Calculated properties

| Formula | Symmetry | Method | Result |
|---|---|---|---|
| AgSc(SeO3)2 | Pnma | r²SCAN | hole effective mass along [010] 1.9 m_e |
| La2CoSi3 | Fmmm | r²SCAN | modulus of rigidity 63.5 GPa; tensile modulus 154 GPa; Poisson ratio (ν) 0.21; ρ 5.47 g/cm³; bulk modulus 88.5 GPa; universal anisotropy index A^U 0.12 |
| cesium rubidium oxide (Cs11RbO3) | Pmn2_1 | r2SCAN+rVV10 | K0 2 GPa |
| tantalum molybdenum boride (TaMo2B2) | P4/mbm | r²SCAN | modulus of rigidity 185 GPa; tensile modulus 459 GPa; Poisson ratio (ν) 0.24; ρ 11.1 g/cm³; bulk modulus 298 GPa; universal anisotropy index A^U 0.05 |
| BiScOsO6 | P-31c | r²SCAN | 5d-projected electron count per Os site in the occupied bands 5.1; Os 5d-band center vs. EF (occupied states) -5.27 eV; 2p-projected electron count per O site in the occupied bands 4.9; O 2p-band center vs. EF (occupied states) -3.86 eV |
| Zr3Ir2CuGa2Al | Amm2 | r²SCAN | N(EF) 0.21 per eV per atom |
| Ca8AuIn2 intermetallic | C2/m | r²SCAN | minimum Ca–Au interatomic distance 3.08 Å; minimum Ca–In interatomic distance 3.21 Å |
| BiSc6Se2S3 | C2/m | r²SCAN | 4p-projected electron count per Se site in the occupied bands 4.8; Se 4p-band center vs. EF (occupied states) -4.64 eV; 3p-projected electron count per S site in the occupied bands 4.7; S 3p-band center vs. EF (occupied states) -5.74 eV |
| Ba2MnSi2O7 | C2/c | HSE | calculated smallest direct gap 4.69 eV |
| Y6Co2Rh intermetallic | C2/m | r²SCAN | net spin moment 0.03 μB per atom |
| Sr4BiSbO | I4mm | r2SCAN shifted to the HSE06 gap with spin–orbit coupling | real part of the refractive index at 589 nm with the electric field perpendicular to c 3.28; n (E ∥ c, λ = 589 nm) 3.40 |
| AcRuPN | P4/nmm | r²SCAN | Im ε_inter at ħω = 0.5 eV 0.55; Im ε_inter at ħω = 0.75 eV 0.61; Im ε_inter at ħω = 1 eV 0.81; Im ε_inter at ħω = 1.25 eV 3.1; Im ε_inter at ħω = 1.5 eV 3.7; Im ε_inter at ħω = 2 eV 5.7 |